Q: What does r²SCAN+rVV10 give for Ti-doped monoclinic HfO2 (P21/c) with 12.5% of cation sites substituted (0% biaxial strain relative to the polar phase's (001) plane, lowest-energy orientation for this phase, one Hf28Ti4O64 SQS cell)?
A: The Born effective charge Z* of Ti (average) is 5.10 e, the Born effective charge Z* of Hf (average) is 5.19 e and the Born effective charge Z* of O (average) is -2.59 e.

Task: estimate the r²SCAN+rVV10 result for AlN (wurtzite), Li content 4.17% and Hf content 8.33% of cation sites (fully relaxed Al42Hf4Li2N48 supercell, one special quasi-random structure).
Answer: low-frequency dielectric constant for E ⊥ c, clamped cell 8.33 and ε33^S (static) 10.44

Task: estimate the HISS result for a molecule of O2 occupying an interstice in an amorphous oxide of Ga and Zn in the atomic ratio 1:2 (cavity-adjacent position occupied in the 0 charge state by spin-triplet O2, both O atoms uncoordinated by metal) (remark: a learned potential made the glass; not checked against measurements, and a related check on crystals missed; one site in one model; includes a lasting rearrangement of the glass).
Answer: (0/2-) transition level below the conduction band 1.02 eV, (0/-) acceptor level below the conduction band 1.17 eV and (-/2-) double acceptor level below the conduction band 0.87 eV

Task: estimate the r²SCAN result for wurtzite AlN:Hf with 6.25% cation-site substitution and 2.08% of cation sites vacant for charge compensation ((0001)-oriented film at 0% biaxial strain, single Al44Hf3N48 special quasirandom structure, monodomain) (remark: not checked against measurements).
Answer: elastic tensor component C11 369 GPa, elastic tensor component C12 137 GPa, elastic tensor component C13 108 GPa, elastic tensor component C33 328 GPa and elastic tensor component C44 112 GPa

Q: What does r²SCAN+rVV10 give for the reaction O-H* + SiCl4 → O-SiCl3* + HCl (first ligand exchange) on hydroxylated anatase TiO2(001), OH_t density = 4.7 nm⁻² (t = terminal) (periodic surface cell, 1.28 nm²)?
A: The new Si-O bond length in the product is 1.62 Å.

Q: What does harmonic transition-state theory on rev-vdW-DF2 give for AlH(CH3)I* dissociation to Al(CH3)I* + H* on the (110) face of the γ phase of TiAl, Al-terminated (remark: this method missed its lab check on barriers; the saddle has no imaginary mode on a rigid slab; the saddle is mainly another motion than the bond's breaking)?
A: The lg(k_fwd/s⁻¹) at 200 °C is 12.6, the lg(k_fwd/s⁻¹) at 300 °C is 12.6, the lg(k_fwd/s⁻¹) at 400 °C is 12.6, the log10(k_rev/s⁻¹) at 300 °C, per site at unit coverages is 8.0 and the log10 of the reactive uptake coefficient per gas-surface collision at T = 300 °C is 0.0.

Task: estimate the r²SCAN+rVV10 result for AlN(0001) (initially 0.75 ML NH2 + 0.25 ML NH3 filling the Al top sites) with 1.0 Br atoms per nm² in place of NH2 (1.00 nm^2 surface supercell) (remark: the polar slab has an unscreened field).
Answer: mean Bader charge before modification of surface Al bonded to 1 Br of the added atoms 2.50 e, mean net atomic charge (Bader) after modification, surface Al with 1 added Br neighbors 2.47 e, ⟨d(Al–N)⟩ of the intact back bonds before modification for surface Al bonded to 1 of the added Br atoms 1.898 Å and avg. Al-N back bond length, modified surface, intact bonds, surface Al with 1 added Br 1.870 Å

Task: estimate the r²SCAN result for an In atom (bonded to 5 O at 2.06 to 2.24 Å) in amorphous In-Ga-Zn oxide (In:Ga:Zn = 10:1:1) (defect-free, quenched sample 3) (remark: such values missed their lab check, which had only other elements; a learned potential made the glass).
Answer: quadrupole coupling constant C_Q of ¹¹⁵In -253 MHz and EFG asymmetry parameter η 0.76

Task: estimate the DD-RSH-CAM result for the point defect Gd(C) in 4H-CSi (2a site, CN = 4 (Si), d_avg = 1.89 Å) (remark: this method missed its lab check; 4f levels left out).
Answer: (+/-) transition level above the valence band 2.66 eV and (+/-) transition level below the conduction band 0.68 eV

Q: What does r²SCAN give for a Ga atom (neighbours O at 1.88, 1.91, 1.93, 2.01 and 2.02 Å; nearest metal Ga at 3.13 Å) in Ga-Zn-O in the amorphous phase (Ga:Zn at. ratio 1:1) (defect-free quenched configuration #2) (remark: not checked against measurements; a learned potential made the glass)?
A: The initial-state contribution to the Ga 1s binding energy shift from the average over Ga atoms in the defect-free film is -0.12 eV.

Task: estimate the scalar-relativistic LDA result for an isolated pair of neutral Rh and Pb atoms (lowest electronic state found, relative to the separate atoms) (remark: not checked against measurements).
Answer: interatomic potential at 0.4 Å 8212.1 eV, interatomic potential at 0.45 Å 5732.7 eV, interatomic potential at 0.5 Å 4128.5 eV, interatomic potential at 0.6 Å 2295.4 eV, interatomic potential at 0.7 Å 1325.7 eV and interatomic potential at 0.8 Å 782.3 eV

Task: estimate the r²SCAN+rVV10//rev-vdW-DF2 result for the dissociation of SiIN(C(CH3)(NCH3))(CH3)* into Me-amd* and SiI* on the Ni-terminated δ-Ni2Si(100) surface (axes b < a < c) (Me-amd: N,N'-dimethylacetamidinate) (remark: not checked against measurements; an adsorbate has partly split; a bond is so stretched that an adsorbate may be little more than its pieces).
Answer: reaction energy at infinite separation of the adsorbed species 0.13 eV

Task: estimate the r²SCAN+rVV10//rev-vdW-DF2 result for the reaction Al(N(CH3)2)2(Me-amd)* → Al(N(CH3)2)2* + Me-amd* on Al/Ni-terminated NiAl(110) (Me-amd: N,N'-dimethylacetamidinate) (remark: the same calculation in rev-vdW-DF2 missed its lab check; the saddle is mainly another motion than the bond's breaking).
Answer: Ea from the adsorbed reactant 0.55 eV and ETS − E(gas-phase reactant) -2.00 eV

Q: What does HSE06 give for Ge on Si's site next to Ge on Si's site in alpha-quartz SiO2 in P3221 (charge -1, spin 1/2, about C1 symmetry, nucleus: Ge with 4 O at 1.72 to 1.75 Å, part of the defect, 2.87 Å from the atom with the most spin) (remark: this charge is never the stable one; the isotropic part lacks core polarization)?
A: The ⁷³Ge isotropic HF parameter a is 2.24 MHz and the ⁷³Ge dipolar hyperfine constant T (A∥ = a_iso + 2T) is 0.36 MHz.

Task: estimate the r²SCAN+rVV10 result for an isolated Cu adatom on Ta(110) under 1.5% biaxial compressive strain (remark: this method missed its lab check on metal adatoms).
Answer: adatom binding energy relative to the free atom (negative = bound) -4.125 eV

Task: estimate the PBE0-D3(BJ)//ωB97X-D3(BJ) result for the gas-phase ion-pair formation e⁻ + MoCl2(NCMe)2 → MoCl2(NCMe)⁻ + MeCN⁺ + e⁻ (NCMe: acetonitrile) (remark: not checked against measurements; a ground state's spin is unsure).
Answer: thermodynamic threshold (T = 0 K) 10.77 eV

Task: estimate the r²SCAN result for a vacancy of Si next to interstitial F in diamond cubic Si in Fd-3m (net spin 0 μB at charge +1 and 1 μB at charge 0) (remark: such values missed their lab check).
Answer: energy released on relaxing charge state +1 from the equilibrium geometry of charge state 0 to its own 0.16 eV, Huang–Rhys factor S for relaxation in charge state +1 from the geometry of charge state 0 13, effective phonon frequency ħΩ for charge state +1 in the +1/0 configuration coordinate diagram 12 meV, energy released on relaxing charge state 0 from the equilibrium geometry of charge state +1 to its own 0.05 eV, Huang–Rhys factor S for relaxation in charge state 0 from the geometry of charge state +1 5.0 and effective phonon frequency ħΩ for charge state 0 in the +1/0 configuration coordinate diagram 10 meV

Q: What does HSE06 on r²SCAN geometries give for an O atom (neighbours In at 2.11 Å (which has 5 O), In at 2.14 Å (4 O), In at 2.18 Å (6 O); 3.23 Å from the defect) at an O vacancy (charge +1; the missing O was bonded to 4 In; nearest metals In at 1.9 Å, In at 2.1 Å, In at 2.3 Å, In at 2.8 Å and Zn at 3.8 Å) in In-Ga-Zn oxide (amorphous, 3:1:1 metal atomic ratio) (remark: not checked against measurements; a learned potential made the glass; the structure isn't a minimum in HSE06; this form is never the stable one in HSE06)?
A: The contact hyperfine parameter for O-17 is -58.0 MHz, the ¹⁷O hyperfine tensor eigenvalue closest to zero is -41.8 MHz, the intermediate-magnitude ¹⁷O A-tensor principal component is -42.1 MHz and the ¹⁷O hyperfine principal value (largest in magnitude) is -90.2 MHz.

Task: estimate the r²SCAN+rVV10 result for one Ne atom in Al2O3 glass (transition-state structure in the ring of 4 Al and 4 O forming one cell's limiting constriction, whose centre lies 1.62 Å from the nearest atom of the undistorted network, shortest contact 2.19 Å from guest Ne to host O) (remark: a learned potential made the glass; bonds of the glass change).
Answer: Bader atomic charge Q(Ne) -0.09 e, maximum host-atom displacement 0.83 Å and strain energy of the glass network 1.07 eV

Task: estimate the r²SCAN result for the point defect Co(Zr) in monoclinic O2Zr (charge-state-specific ground-state geometry) (remark: the supercell may bias an open shell's anisotropy; a doubtful electronic state; not checked against measurements).
Answer: minimum principal component of the elastic dipole tensor for q = 0 (positive = expansive) -9.4 eV, P2 (q = 0), elastic dipole tensor eigenvalue with P1 ≤ P2 ≤ P3 (positive for expansion) -5.1 eV and P1 in the 0 charge state (elastic dipole principal values ordered P1 ≥ P2 ≥ P3, positive for dilatation of the crystal) -2.0 eV

Task: estimate the rev-vdW-DF2 result for Fe_5 cluster on graphene (lowest-lying isomer found, unreacted with the support) (remark: the same calculation in r2SCAN+rVV10 missed its lab check).
Answer: Eb = [n E_adatom/slab − E_cluster/slab − (n − 1) E_slab]/n 1.78 eV, detachment energy of one atom to an isolated adatom 2.32 eV, energy per atom relative to the bulk metal 2.38 eV, per-atom atomisation energy of the adsorbed cluster into gas-phase atoms, leaving the clean slab 2.65 eV and reaction energy for dissociation into adsorbed fragments of 3 and 2 atoms 3.09 eV

Task: estimate the optB88-vdW//rev-vdW-DF2 result for CH3CH(CH3)NCHCNCH(CH3)CH3 on Si-terminated CoSi2(111) (remark: the same calculation in rev-vdW-DF2 missed its lab check).
Answer: formation energy E_f with respect to gaseous CH4, NH3 and H2 5.84 eV

Q: What does r²SCAN+rVV10 give for antipolar orthorhombic ZrO2 (space group Pbca) in which scandium substitutes for 6.25% of the cations and fluorine for 3.12% of the anions (fully relaxed Zr30Sc2O62F2 supercell, one special quasi-random structure)?
A: The effective coordination number of Sc is 7.0, the mean bond length at Sc sites is 2.154 Å, the effective coordination number of Zr is 6.8, the mean bond length at Zr sites is 2.148 Å, the effective coordination number of O is 3.5 and the mean bond length at O sites is 2.145 Å.

Q: What does HSE06 on r²SCAN+rVV10 geometries give for polar orthorhombic (Pca21) HfO2 with Ce on 12.5% of the cation sites, with the dopants filling adjacent cation planes in turn, normal to the polar phase's a axis (stress-free, Hf28Ce4O64 cell) (remark: not checked against measurements)?
A: The calculated bandgap energy (counting any defect levels) is 3.87 eV.